Calculated properties

β-ZrF₄(100) slab, ligand transfer F* + AlCl(CH3)2 → CH3* + AlFCl(CH3), which hands CH3 to a top Zr atom (originally bonded to 6 F; already with 2 CH3 in place of as many F), 1.54 nm² slab cell
functional: ωB97M-V//r2SCAN+rVV10
remark: not checked against measurements; the ligand ends on another atom
ΔE_rxn (separated reactants → separated products): 1.27 eV
energy of the desorbed gaseous product relative to its adsorbed state: 0.61 eV